KIrP (P4/nmm) / r2SCAN+rVV10 / mean Bader charge (K) 0.61 e / mean Bader charge (Ir) -0.32 e / mean Bader charge (P) -0.23 e
XeNO3F (P21/c) / r2SCAN+rVV10 / mean Bader charge (Xe) 1.17 e / mean Bader charge (N) 0.89 e / mean Bader charge (O) -0.49 e / mean Bader charge (F) -0.60 e
K2IF (P4/nmm) / r2SCAN+rVV10 / mean Bader charge (K) 0.85 e / mean Bader charge (I) -0.81 e / mean Bader charge (F) -0.88 e
SnInNi3Se2 (R-3m) / DFT-r2SCAN / mean Bader charge (Ni) -0.01 e / mean Bader charge (In) 0.70 e / mean Bader charge (Sn) 0.59 e / mean Bader charge (Se) -0.63 e
Bi3TlBa2Li4 (P-4m2) / r2SCAN+rVV10 / mean Bader charge (Li) 0.85 e / mean Bader charge (Ba) 1.26 e / mean Bader charge (Tl) -0.56 e / mean Bader charge (Bi) -1.79 e
CeKCsS3 (C2/c) / r2SCAN+rVV10 / mean Bader charge (Cs) 0.82 e / mean Bader charge (K) 0.81 e / mean Bader charge (Ce) 1.92 e / mean Bader charge (S) -1.18 e
Ni9LaSi3 (C2/m) / DFT-r2SCAN / mean Bader charge (La) 1.45 e / mean Bader charge (Ni) -0.23 e / mean Bader charge (Si) 0.19 e
GaBiTe3 (P21/m) / r2SCAN+rVV10 / mean Bader charge (Bi) 0.80 e / mean Bader charge (Ga) 0.70 e / mean Bader charge (Te) -0.50 e
C17H13BrN4O2S (P-1) / r2SCAN+rVV10 / mean Bader charge (C) 0.27 e / mean Bader charge (H) 0.14 e / mean Bader charge (O) -1.24 e / mean Bader charge (N) -1.03 e / mean Bader charge (S) 0.31 e / mean Bader charge (Br) -0.11 e
InZr4Mg (Cmmm) / DFT-r2SCAN / mean Bader charge (Mg) 1.42 e / mean Bader charge (Zr) 0.10 e / mean Bader charge (In) -1.82 e
Hg2PCl2 (C2/m) / r2SCAN+rVV10 / mean Bader charge (Hg) 0.58 e / mean Bader charge (P) 0.00 e / mean Bader charge (Cl) -0.58 e
Mo2ScKO8 (P-3m1) / DFT-r2SCAN / mean Bader charge (K) 0.89 e / mean Bader charge (Sc) 2.20 e / mean Bader charge (Mo) 2.74 e / mean Bader charge (O) -1.07 e
ethylene glycol (C2H6O2) / r2SCAN+rVV10 / mean Bader charge (C) 0.51 e / mean Bader charge (H) 0.23 e / mean Bader charge (O) -1.21 e
CrPtTe4 (P2/m) / r2SCAN+rVV10 / mean Bader charge (Pt) -0.43 e / mean Bader charge (Cr) 0.94 e / mean Bader charge (Te) -0.13 e
Ti2IrSe6 (C2/m) / r2SCAN+rVV10 / mean Bader charge (Ti) 1.68 e / mean Bader charge (Ir) 0.14 e / mean Bader charge (Se) -0.58 e
TiLi2Rb3F9 (P-3m1) / DFT-r2SCAN / mean Bader charge (Rb) 0.91 e / mean Bader charge (Li) 0.92 e / mean Bader charge (Ti) 2.52 e / mean Bader charge (F) -0.79 e